Simulation summary

When a free pair of neutral sodium and rhodium atoms (state: lowest found, energy reference: free atoms) is calculated with scalar-relativistic PBE0 (remark: not checked against measurements), the interaction energy at a separation of 1.1 Å is 51.12 eV, the interaction energy at a separation of 1.2 Å is 32.10 eV, the interaction energy at a separation of 1.3 Å is 20.22 eV, the interaction energy at a separation of 1.4 Å is 12.88 eV, the interaction energy at a separation of 1.5 Å is 8.398 eV and the interaction energy at a separation of 1.6 Å is 5.552 eV. We ran scalar-relativistic ωB97M-V on a free pair of neutral manganese and barium atoms (state: lowest found, energy reference: free atoms) (remark: not checked against measurements) and found that its interaction energy at a separation of 0.7 Å is 657.4 eV, its interaction energy at a separation of 0.8 Å is 405.5 eV, its interaction energy at a separation of 0.9 Å is 249.1 eV, its interaction energy at a separation of 1 Å is 153.8 eV, its interaction energy at a separation of 1.1 Å is 97.75 eV and its interaction energy at a separation of 1.2 Å is 63.62 eV. We ran scalar-relativistic Hartree-Fock on a free pair of neutral hydrogen and silver atoms (state: lowest found, energy reference: free atoms) (remark: not checked against measurements) and found that its interaction energy at a separation of 0.6 Å is 57.59 eV, its interaction energy at a separation of 0.7 Å is 32.32 eV, its interaction energy at a separation of 0.8 Å is 18.59 eV, its interaction energy at a separation of 0.9 Å is 10.72 eV, its interaction energy at a separation of 1 Å is 6.011 eV and its interaction energy at a separation of 1.1 Å is 3.099 eV. We ran scalar-relativistic ωB97M-V on a free pair of neutral lithium and cesium atoms (state: lowest found, energy reference: free atoms) (remark: not checked against measurements) and found that its interaction energy at a separation of 0.35 Å is 963.6 eV, its interaction energy at a separation of 0.4 Å is 700.8 eV, its interaction energy at a separation of 0.45 Å is 525.9 eV, its interaction energy at a separation of 0.5 Å is 403.1 eV, its interaction energy at a separation of 0.6 Å is 245.1 eV and its interaction energy at a separation of 0.7 Å is 153.8 eV. When a free pair of neutral zinc and osmium atoms (state: lowest found, energy reference: free atoms) is calculated with scalar-relativistic LDA (remark: not checked against measurements; lacks spin-orbit coupling, which matters here), the interaction energy at a separation of 1 Å is 160.9 eV, the interaction energy at a separation of 1.1 Å is 99.40 eV, the interaction energy at a separation of 1.2 Å is 61.97 eV, the interaction energy at a separation of 1.3 Å is 38.99 eV, the interaction energy at a separation of 1.4 Å is 24.72 eV and the interaction energy at a separation of 1.5 Å is 15.36 eV. When a free pair of neutral gallium and antimony atoms (state: lowest found, energy reference: free atoms) is calculated with scalar-relativistic CCSD(T) (remark: not checked against measurements), the interaction energy at a separation of 0.8 Å is 462.5 eV, the interaction energy at a separation of 0.9 Å is 281.6 eV, the interaction energy at a separation of 1 Å is 171.7 eV, the interaction energy at a separation of 1.1 Å is 106.3 eV, the interaction energy at a separation of 1.2 Å is 67.09 eV and the interaction energy at a separation of 1.3 Å is 42.92 eV. We ran scalar-relativistic CCSD(T) on a free pair of neutral oxygen and hafnium atoms (state: lowest found, energy reference: free atoms) (remark: not checked against measurements) and found that its interaction energy at a separation of 0.5 Å is 842.0 eV, its interaction energy at a separation of 0.6 Å is 458.6 eV and its interaction energy at a separation of 0.7 Å is 253.3 eV. We ran scalar-relativistic r2SCAN on a free pair of neutral boron and xenon atoms (state: lowest found, energy reference: free atoms) (remark: not checked against measurements) and found that its interaction energy at a separation of 2.8 Å is 0.007 eV and its interaction energy at a separation of 3 Å is -0.028 eV. When a free pair of neutral carbon and zinc atoms (state: lowest found, energy reference: free atoms) is calculated with scalar-relativistic r2SCAN (remark: not checked against measurements), the interaction energy at a separation of 0.4 Å is 734.0 eV, the interaction energy at a separation of 0.45 Å is 527.7 eV, the interaction energy at a separation of 0.5 Å is 376.9 eV, the interaction energy at a separation of 0.6 Å is 200.2 eV, the interaction energy at a separation of 0.7 Å is 113.9 eV and the interaction energy at a separation of 0.8 Å is 68.51 eV. We ran scalar-relativistic ωB97M-V on an isolated pair of neutral Nb and Ru atoms (lowest electronic state found, relative to the separate atoms) (remark: not checked against measurements) and found that its interaction energy at a separation of 1.3 Å is 33.07 eV, its interaction energy at a separation of 1.4 Å is 16.91 eV, its interaction energy at a separation of 1.5 Å is 7.191 eV, its interaction energy at a separation of 1.6 Å is 1.399 eV, its interaction energy at a separation of 1.8 Å is -3.334 eV and its interaction energy at a separation of 2 Å is -3.827 eV. We ran scalar-relativistic ωB97M-V on a free pair of neutral carbon and platinum atoms (state: lowest found, energy reference: free atoms) (remark: not checked against measurements; lacks spin-orbit coupling, which matters here) and found that its interaction energy at a separation of 1.4 Å is -3.130 eV and its interaction energy at a separation of 1.5 Å is -5.011 eV. When a free pair of neutral rhenium and mercury atoms (state: lowest found, energy reference: free atoms) is calculated with scalar-relativistic Hartree-Fock (remark: not checked against measurements; lacks spin-orbit coupling, which matters here), the interaction energy at a separation of 2 Å is 7.457 eV, the interaction energy at a separation of 2.2 Å is 3.807 eV, the interaction energy at a separation of 2.4 Å is 2.112 eV, the interaction energy at a separation of 2.6 Å is 1.170 eV and the interaction energy at a separation of 2.8 Å is 0.681 eV. We ran scalar-relativistic PBE0 on a free pair of neutral aluminum and ruthenium atoms (state: lowest found, energy reference: free atoms) (remark: not checked against measurements) and found that its interaction energy at a separation of 1.8 Å is -0.280 eV and its interaction energy at a separation of 2 Å is -1.845 eV. When an isolated pair of neutral K and Cd atoms (lowest electronic state found, relative to the separate atoms) is calculated with scalar-relativistic PBE0 (remark: not checked against measurements), the interaction energy at a separation of 3.25 Å is 0.011 eV and the interaction energy at a separation of 3.5 Å is -0.073 eV. When an isolated pair of neutral O and In atoms (lowest electronic state found, relative to the separate atoms) is calculated with scalar-relativistic CCSD(T) (remark: not checked against measurements), the interaction energy at a separation of 1.8 Å is -3.329 eV. We ran scalar-relativistic PBE0 on a free pair of neutral bromine and tin atoms (state: lowest found, energy reference: free atoms) (remark: not checked against measurements) and found that its interaction energy at a separation of 0.3 Å is 10409.7 eV, its interaction energy at a separation of 0.35 Å is 7070.8 eV, its interaction energy at a separation of 0.4 Å is 4994.3 eV, its interaction energy at a separation of 0.45 Å is 3515.0 eV, its interaction energy at a separation of 0.5 Å is 2543.1 eV and its interaction energy at a separation of 0.6 Å is 1442.0 eV. We ran scalar-relativistic LDA on a free pair of neutral potassium and zirconium atoms (state: lowest found, energy reference: free atoms) (remark: not checked against measurements) and found that its interaction energy at a separation of 0.6 Å is 796.1 eV, its interaction energy at a separation of 0.7 Å is 493.6 eV, its interaction energy at a separation of 0.8 Å is 313.7 eV, its interaction energy at a separation of 0.9 Å is 199.7 eV, its interaction energy at a separation of 1 Å is 129.7 eV and its interaction energy at a separation of 1.1 Å is 86.50 eV. When an isolated pair of neutral F and Hf atoms (lowest electronic state found, relative to the separate atoms) is calculated with scalar-relativistic LDA (remark: not checked against measurements), the interaction energy at a separation of 0.5 Å is 934.7 eV, the interaction energy at a separation of 0.6 Å is 505.8 eV and the interaction energy at a separation of 0.7 Å is 278.9 eV. We ran scalar-relativistic MP2 on a free pair of neutral chromium and osmium atoms (state: lowest found, energy reference: free atoms) (remark: not checked against measurements; lacks spin-orbit coupling, which matters here; less sure, as one determinant describes the pair poorly; far from CCSD(T), as second order isn't enough) and found that its interaction energy at a separation of 1.4 Å is 7.850 eV, its interaction energy at a separation of 1.5 Å is 1.056 eV and its interaction energy at a separation of 1.6 Å is -2.837 eV. We ran scalar-relativistic ωB97M-V on an isolated pair of neutral S and Zn atoms (lowest electronic state found, relative to the separate atoms) (remark: not checked against measurements) and found that its interaction energy at a separation of 1.1 Å is 40.92 eV, its interaction energy at a separation of 1.2 Å is 26.00 eV, its interaction energy at a separation of 1.3 Å is 16.03 eV, its interaction energy at a separation of 1.4 Å is 9.355 eV, its interaction energy at a separation of 1.5 Å is 4.944 eV and its interaction energy at a separation of 1.6 Å is 2.105 eV. We ran scalar-relativistic Hartree-Fock on an isolated pair of neutral Sn and Pb atoms (lowest electronic state found, relative to the separate atoms) (remark: not checked against measurements; lacks spin-orbit coupling, which matters here) and found that its interaction energy at a separation of 2 Å is 5.536 eV, its interaction energy at a separation of 2.2 Å is 1.893 eV and its interaction energy at a separation of 2.4 Å is 0.285 eV. When an isolated pair of neutral C and Co atoms (lowest electronic state found, relative to the separate atoms) is calculated with scalar-relativistic ωB97M-V (remark: not checked against measurements), the interaction energy at a separation of 1.4 Å is -2.280 eV. When an isolated pair of neutral Sc and Sn atoms (lowest electronic state found, relative to the separate atoms) is calculated with scalar-relativistic Hartree-Fock (remark: not checked against measurements), the interaction energy at a separation of 0.6 Å is 1036.2 eV, the interaction energy at a separation of 0.7 Å is 603.0 eV, the interaction energy at a separation of 0.8 Å is 372.9 eV, the interaction energy at a separation of 0.9 Å is 243.2 eV, the interaction energy at a separation of 1 Å is 164.6 eV and the interaction energy at a separation of 1.1 Å is 113.6 eV. We ran scalar-relativistic ωB97M-V on a free pair of neutral beryllium and scandium atoms (state: lowest found, energy reference: free atoms) (remark: not checked against measurements) and found that its interaction energy at a separation of 1.3 Å is 7.587 eV, its interaction energy at a separation of 1.4 Å is 5.727 eV, its interaction energy at a separation of 1.5 Å is 4.442 eV, its interaction energy at a separation of 1.6 Å is 3.402 eV, its interaction energy at a separation of 1.8 Å is 1.983 eV and its interaction energy at a separation of 2 Å is 0.881 eV. When a free pair of neutral iridium and thallium atoms (state: lowest found, energy reference: free atoms) is calculated with scalar-relativistic MP2 (remark: not checked against measurements), the interaction energy at a separation of 0.45 Å is 8153.1 eV, the interaction energy at a separation of 1 Å is 362.5 eV and the interaction energy at a separation of 1.1 Å is 231.8 eV. We ran scalar-relativistic Hartree-Fock on a free pair of neutral krypton and technetium atoms (state: lowest found, energy reference: free atoms) (remark: not checked against measurements) and found that its interaction energy at a separation of 1.3 Å is 59.19 eV, its interaction energy at a separation of 1.4 Å is 40.70 eV, its interaction energy at a separation of 1.5 Å is 28.45 eV, its interaction energy at a separation of 1.6 Å is 20.20 eV, its interaction energy at a separation of 1.8 Å is 10.37 eV and its interaction energy at a separation of 2 Å is 5.468 eV. When an isolated pair of neutral K and Ta atoms (lowest electronic state found, relative to the separate atoms) is calculated with scalar-relativistic Hartree-Fock (remark: not checked against measurements), the interaction energy at a separation of 0.3 Å is 7990.9 eV, the interaction energy at a separation of 0.35 Å is 5332.9 eV, the interaction energy at a separation of 0.4 Å is 3672.8 eV, the interaction energy at a separation of 0.45 Å is 2572.3 eV, the interaction energy at a separation of 0.5 Å is 1841.2 eV and the interaction energy at a separation of 0.6 Å is 1015.9 eV. We ran scalar-relativistic MP2 on a free pair of neutral boron and cobalt atoms (state: lowest found, energy reference: free atoms) (remark: not checked against measurements; far from CCSD(T), as second order isn't enough) and found that its interaction energy at a separation of 0.9 Å is 22.54 eV, its interaction energy at a separation of 1 Å is 10.40 eV, its interaction energy at a separation of 1.1 Å is 3.192 eV, its interaction energy at a separation of 1.2 Å is -1.305 eV, its interaction energy at a separation of 1.3 Å is -4.186 eV and its interaction energy at a separation of 1.4 Å is -5.997 eV. When a free pair of neutral nitrogen and bismuth atoms (state: lowest found, energy reference: free atoms) is calculated with scalar-relativistic ωB97M-V (remark: not checked against measurements), the interaction energy at a separation of 0.5 Å is 952.2 eV, the interaction energy at a separation of 0.6 Å is 538.2 eV and the interaction energy at a separation of 0.7 Å is 317.2 eV. When an isolated pair of neutral As and Zr atoms (lowest electronic state found, relative to the separate atoms) is calculated with scalar-relativistic Hartree-Fock (remark: not checked against measurements), the interaction energy at a separation of 1.3 Å is 48.83 eV, the interaction energy at a separation of 1.4 Å is 32.64 eV, the interaction energy at a separation of 1.5 Å is 21.58 eV, the interaction energy at a separation of 1.6 Å is 14.16 eV, the interaction energy at a separation of 1.8 Å is 5.534 eV and the interaction energy at a separation of 2 Å is 1.509 eV. We ran scalar-relativistic LDA on a free pair of neutral beryllium and vanadium atoms (state: lowest found, energy reference: free atoms) (remark: not checked against measurements) and found that its interaction energy at a separation of 0.07 Å is 11601.2 eV, its interaction energy at a separation of 0.1 Å is 6844.7 eV, its interaction energy at a separation of 0.125 Å is 4815.2 eV, its interaction energy at a separation of 0.15 Å is 3561.9 eV, its interaction energy at a separation of 0.2 Å is 2121.0 eV and its interaction energy at a separation of 0.25 Å is 1340.5 eV. We ran scalar-relativistic CCSD(T) on a free pair of neutral palladium and cesium atoms (state: lowest found, energy reference: free atoms) (remark: not checked against measurements) and found that its interaction energy at a separation of 2 Å is 1.037 eV, its interaction energy at a separation of 2.2 Å is -0.711 eV and its interaction energy at a separation of 2.4 Å is -1.257 eV.